Ni₇In₃(100) surface (space group C2/m, No. 12), slab thickness = 13.0 Å by r2SCAN -> electron work function 4.38 eV
ZrPdSn(10-10) surface (space group P6₃/mmc, No. 194), slab thickness = 12.1 Å by PBEsol -> electron work function 4.82 eV
Ti₂GaC(11-20) surface (space group R-3m, No. 166), slab thickness = 9.1 Å by MS1 -> electron work function 3.25 eV
InAu₃Sn(100) surface (space group Pmmn, No. 59), slab thickness = 5.5 Å by r2SCAN -> electron work function 4.50 eV
Pt₂GaSi(001) surface (space group P2₁/m, No. 11), slab thickness = 12.5 Å by HSE06 -> electron work function 3.98 eV
Sr₂Pt₃Zn₆, (10-10) thin film, thickness: approx. 13 Å, indexing: ordered cell, substitution: Pd for outermost Pt by r2SCAN -> electron work function 3.14 eV
IrCo₂NiGa₄(10-10) surface (space group R-3m, No. 166), slab thickness = 5.9 Å by r2SCAN+rVV10 -> electron work function 4.72 eV
V₃Ni₂(110) surface (space group I4/mmm, No. 139), slab thickness = 7.0 Å by r2SCAN -> electron work function 4.30 eV
Ca2Mg3Ag (space group P63/mmc), (10-10) surface, 5.3 Å film by PBEsol -> electron work function 3.06 eV
HfGe2BiO8, (100) film, about 10 Å thick by HSE06 -> electron work function 7.23 eV
Hf₅Rh₄Zn(110) surface (space group P4/mmm, No. 123), slab thickness = 9.3 Å by r2SCAN -> electron work function 4.07 eV
Ti₆TaIn₅(010) surface (space group Cmmm, No. 65), slab thickness = 19.7 Å by HSE06 -> electron work function 4.37 eV